DFT results

crystal	symmetry	theory	me* [mₑ]
KIO4	I41/a	r2SCAN	0.77
CdCN2	R-3m	r2SCAN	0.69
C14H14O7Zn	P2_1	r2SCAN+rVV10	5.40
half-Heusler LiMgP	-	r2SCAN	0.32
hexagonal K2GeF6	P6_3mc	r2SCAN	0.67
Bi6TiO8(PO4)2	C2	r2SCAN	3.30
NaNbF6	R-3	r2SCAN	30.00
CsBaVSe4	P2_1/m	r2SCAN+rVV10	3.40
LiTlCoF6	P4_2nm	r2SCAN+U	0.67
C8H12N2O2	P21/c	r2SCAN+rVV10	26.00
C8H10N4Se2	C2/c	r2SCAN+rVV10	2.80
RbPb2BiCl8	P2/m	r2SCAN+rVV10	0.67
Na2Cr2SbS6	C2/m	r2SCAN	2.00
Ca4Ru2O9	P2_1/c	r2SCAN	5.70
cubic CsMnF3	-	r2SCAN+U	0.46
Ag2CuPdCl6	P1	r2SCAN+rVV10	6.50